First-principles data

Formula & Space group & System & Theory & Remark & Result \\
\hline
cubic TaNiSi & F$\bar{4}$3m & - & r²SCAN & doubtful: two programs disagree under PBEsol & ρ(300 K) 72 uOhm cm \\
cubic Mg$_6$NPAs$_2$ & Fm$\bar{3}$m & - & HSE & - & ρ$_{calc}$ 3.155 g/cm^3; mean distance to the closest neighbouring atom 2.327 Å; lattice parameter a 8.951 Å; average distance from the As site to its 12 nearest neighbors 3.169 Å \\
tetragonal Cu$_2$AlBSe$_4$ & I$\bar{4}$ & -1.5% uniaxial strain along [001] & evGW0@PBEsol & - & calculated band-gap energy 2.4 eV \\
rhombohedral CdHg$_4$S$_4$Se & R3m & - & PET-MAD-S 1.6 (machine-learned potential) & without LO-TO splitting & maximum zone-center phonon frequency (no LO-TO splitting) 277 1/cm \\
monoclinic AlGa$_3$N$_4$ & Cm & - & GGA-PBEsol & - & polycrystalline longitudinal sound velocity 7.894 km s⁻¹; transverse elastic wave velocity in the polycrystal 4.500 km s⁻¹; Debye temperature derived from elastic moduli 666.8 K \\
trigonal Ga$_3$AlN$_3$P & P3m1 & - & GGA-PBEsol & - & ΔE$_f$ -0.4 eV per atom \\
tetragonal Y$_2$AsO$_2$ & I4/mmm & - & HSE & without LO-TO splitting & maximum zone-center phonon frequency (no LO-TO splitting) 572 1/cm \\
LaTaAs2 & R-3m & on the lattice of LaHfAs2 & GGA-PBEsol & - & density of states N(E) averaged over approximately E$_F$ ± 0.2 eV 0.426 states/eV per atom; average Fermi velocity 3.968 10⁵ m/s; direction-averaged ω$_p$ 2.933 eV; free-carrier plasma energy in the ab plane 3.111 eV; intraband plasma frequency ω$_p$ (E ∥ c) 2.541 eV; orientation-averaged ρλ product 23.85 10⁻¹⁶ Ω m² \\
TiAgAu & I4mm & - & GGA-PBEsol & - & ρ$_{calc}$ 11.89 g/cm^3; mean distance to the closest neighbouring atom 2.781 Å; lattice parameter a 3.400 Å; length of lattice vector c 8.519 Å; average distance from the Ag site to its 14 nearest neighbors 2.976 Å \\
hcp iron & P6$_3$/mmc & - & vdW-DF2 & - & density of states N(E) averaged over approximately E$_F$ ± 0.2 eV 1.429 states/eV per atom; average Fermi velocity 3.337 10⁵ m/s \\
hexagonal HfZrNi$_4$Al$_2$ & P$\bar{6}$m2 & - & SG4 & - & volume 14 Å³ per atom \\
SrCaY2Au4Zn4 & C2/m & - & PET-MAD-S 1.6 (machine-learned potential) & - & volume 22 Å³ per atom \\